Simulation summary

LDA run on intermetallic MgTaCu₄ [F4̄3m] (remark: doubtful: it includes the strain energy of another functional's geometry) finished: E_form = 0.1 eV/atom
PBEsol run on La2AgAuO6 [Pm] finished: E_form = -1.9 eV/atom
HSE06 run on Hf2TiAg [P4/mmm] finished: E_form = 0.0 eV/atom
MACE-MPA-0 (machine-learned potential) run on AuCuGa2O4 [P-6m2] finished: E_form = -1.4 eV/atom
HSE06 run on hafnium titanium nitride Hf₂TiN [Cmmm] finished: E_form = -0.8 eV/atom
HSE06 run on Al₇N₃Sb₄ [R3] finished: E_form = -0.4 eV/atom
HSE06 run on intermetallic CuNi₃In₄ [Im3̄m] finished: E_form = -0.2 eV/atom
PBEsol run on RbMgSbCl₆ [P312] finished: E_form = -1.5 eV/atom
PBEsol run on intermetallic Pt₃Au₂Cu [P3̄m1] finished: E_form = 0.0 eV/atom
PBEsol run on calcium tantalum vanadium oxide CaTaVO₆ [Cm] finished: E_form = -2.8 eV/atom
r2SCAN run on intermetallic ReAlSn [I4mm] finished: E_form = 0.0 eV/atom
rSCAN run on barium rhodium tantalum oxide Ba₂RhTaO₆ [Fm3̄m] (remark: doubtful: it includes the strain energy of another functional's geometry) finished: E_form = -2.7 eV/atom
PET-OMat-S (machine-learned potential) run on ordered AlP₀.₂₅As₀.₇₅ [P3m1] finished: E_form = -0.5 eV/atom
PBEsol run on potassium cadmium lead oxide K₂CdPbO₄ [P2/m] finished: E_form = -1.3 eV/atom
LDA run on Cs₃Rb₃ZnHg₂Te₃ [Imm2] (remark: doubtful: it includes the strain energy of another functional's geometry) finished: E_form = -0.6 eV/atom
AM05 run on intermetallic BaZn₃Ga [I4mm] finished: E_form = -0.2 eV/atom
r2SCAN run on intermetallic Ta₂Ni₃Rh [R3̄m] finished: E_form = -0.3 eV/atom
PET-MAD-S 1.6+D3(BJ) (machine-learned potential) run on KGeP [P3m1] finished: E_form = -0.4 eV/atom
TM run on intermetallic VIr₅ [P4/mmm] finished: E_form = -0.2 eV/atom
HSE06 run on intermetallic Pd₅Al [P4/mmm] finished: E_form = -0.5 eV/atom
PBEsol run on strontium magnesium selenide Sr₄MgSe₅ [R3̄m] finished: E_form = -1.9 eV/atom
r2SCAN run on LiSc2AuO2Te2 [P-4m2] finished: E_form = -2.0 eV/atom
optB88-vdW run on yttrium titanium nitride YTiN₂ [R3̄m] finished: E_form = -1.9 eV/atom
rVV10 run on GaSBr [Pmn21] finished: E_form = -0.9 eV/atom